First-principles data

HSE06+D3 gives PbSb$_{2}$Te$_{4}$ [R$\bar{3}$m] a calculated minimum direct band gap of 0.41 eV, a bandgap calculated with spin–orbit coupling (SOC) of 0.17 eV, a ρ of 7.34 g/cm³ and an energy relative to competing phases of 9 meV atom⁻¹. DFT (r2SCAN) gives the (310) surface of Rh4Al13 [C2/m] a specific surface energy of 1.34 J/m². DFT (r2SCAN) gives FeCo$_{4}$Ni$_{4}$ [I4/mmm] a ρ of 9.01 g/cm³, an energy relative to competing phases of 45 meV atom⁻¹, a cohesion energy of 4.71 eV/atom and a density of states at the Fermi energy of 0.66 per eV per atom. DD-RSH-CAM with spin-orbit coupling predicts that baddeleyite (ZrO$_{2}$) has a calculated E$_{g}$^dir − E$_{g}$ (DD-RSH-CAM) of 0.05 eV. DFT (r2SCAN) predicts that Ti$_{2}$NbMo$_{2}$ [R$\bar{3}$m] has a formation energy of -0.11 eV/atom. hybrid DFT (HSE06) predicts that CaMg28Cr2SnO32 [Fmm2] has a calculated band-gap energy of 2.22 eV. DFT (r2SCAN) predicts that a (11$\bar{2}$0) slab of HfMnSb$_{2}$ [P$\bar{3}$m1] (slab: large) has an O adsorption energy (r2SCAN) of -1.564 eV. DFT-PBEsol gives Ca$_{8}$Y [I4/mmm] a ρ of 1.92 g/cm³, an energy relative to competing phases of 55 meV atom⁻¹ and a density of states at the Fermi energy of 1.52 per eV per atom.